Simulation summary

| formula | space group | case | method | remark | result |
|---|---|---|---|---|---|
| baddeleyite-type TaNO | - | - | LDA | doubtful | mh* (harmonic average over directions) 1.210 mₑ |
| molybdenum(IV) telluride | - | 2D sheet | WC | - | theoretical smallest direct gap 1.272 eV |
| SrPbTi2O6 | Pmm2, orthorhombic | - | PBE | - | a-axis length 3.821 Å; unit-cell edge length b 7.679 Å; unit-cell parameter c 4.721 Å; theoretical density 5.832 g/cc; average nearest-neighbor distance ⟨dNN⟩ 1.997 Å |
| BiSbTe3 | C2/m | - | PBE+D3(BJ) | doubtful | DOS within ~0.2 eV of EF 0.044 states/eV per atom |
| SnGeSb4Te8 | - | 2D sheet, uniaxially strained in-plane by -0.8%, normal to a shortest lattice vector | HSE06 | doubtful | electron affinity (EA) 4.94 eV |
| Ca2TiCrO6 | P4/mmm, tetragonal | - | r2SCAN | - | magnetic moment 0.20 Bohr magnetons per atom |
| Cd3CS | Pmmm, orthorhombic | - | MACE-MPA-0 (machine-learned potential) | doubtful: it relaxed to a cell whose proportions differ from the given one's by over 8% | modulus of rigidity (Hill average) 10.80 GPa; polycrystalline Young's modulus (Hill) 30.45 GPa |
| LiSrTiH6 | F-43m, cubic | - | PBE | - | a-axis length 7.671 Å; theoretical density 2.184 g/cc; average nearest-neighbor distance ⟨dNN⟩ 1.970 Å |
| Mo2Se3Te | P-3m1 | - | PBE+D3(BJ) | - | atomic volume 20.7 Å³/atom |
| Cu2NiO4 | Imma | -0.5% biaxial strain in the (001) plane | PW91 | - | theoretical Eg 0.00 eV |
| CdPbS2 | P4/mmm | at 2 GPa | PET-MAD-S 1.6 (machine-learned potential) | - | lowest ω_opt(Γ) (< 0 if imaginary) 38.81 1/cm |
| In4Te2SeS | - | 2D sheet, uniaxial Δa/a0 = +1.5%, with a the shortest lattice vector | PBE | - | a-axis length 4.246 Å; unit-cell edge length b 7.208 Å; average nearest-neighbor distance ⟨dNN⟩ 2.729 Å; out-of-plane distance between the outermost atoms 5.489 Å; min. Se–1NN distance 2.721 Å; maximum first-shell bond length around selenium 2.724 Å |
| 14H-carborundum | - | uniaxial strain ∥ [1-100]: -0.8% | r2SCAN | - | average transverse strain 0.111 % |
| GaHf2NbO8 | I-4, tetragonal | - | r2SCAN | - | atomic volume 10.7 Å³/atom |
| ZrTiSi2 | Pmc2_1, orthorhombic | - | r2SCAN | - | DOS within ~0.2 eV of EF 0.272 states/eV per atom |
| cubic barium lead oxide | - | - | PBE | doubtful | DOS within ~0.2 eV of EF 0.116 states/eV per atom |